First-principles data

Cl solute at the (20-21)[1-210] symmetrical tilt grain boundary in hcp Ru, Ru substitutional site, 1.9 Å off the boundary plane, 1 solute/0.72 nm²; DFT-r2SCAN (remark: this method missed its lab check); E_seg relative to a substitutional site in bulk Ru (negative if bound): -0.41 eV
Ag at the Ru(0001)/TiN(111) coincidence interface with Ti-terminated TiN, solute in place of Ru, 1.2 Å away from the interface plane, areal density one solute per 1.01 nm², 16:13 cell matching, rotation angle 13.9°, TiN in-plane strains of 0.3% and 0.3%; DFT-r2SCAN (remark: not checked against measurements; an idealized interface, with no sites tried inside the TiN); E_seg relative to a substitutional site in bulk Ru (negative if bound): -0.67 eV